compound; space group; system; functional; density of electronic states g(E) within roughly 0.2 eV on either side of the Fermi level [states/eV per atom]
WMo2Si6; Fmmm, orthorhombic; (001) face, 13.6 Å film; DFT-LDA; 0.374